Computed values

4H-silicon carbide, O–H defect pair (O_i–H_i), ground-state structure at each charge state q; HSE06 (remark: it may have changed its form; not checked against measurements); change in formation energy at -2% biaxial strain in the (001) plane (charge -1, Fermi level at the valence band top): 671 meV